First-principles data

Within RPBE ΔSCF on r2SCAN+rVV10 geometries, a Mg atom (bonded to 6 C, and to N of the surface) of intact adsorbed MgCp2 on bare TiN(100) surface (surface coverage 0.86 nm⁻²) (remark: not checked against measurements; partly dissociated, with a bond stretched by over 18%) is found to have a core-level Mg 2p3/2 binding-energy shift (relative to Mg bonded to 10 C in gaseous MgCp2, after adding the adsorbate-free surface's work function) of -2.45 eV.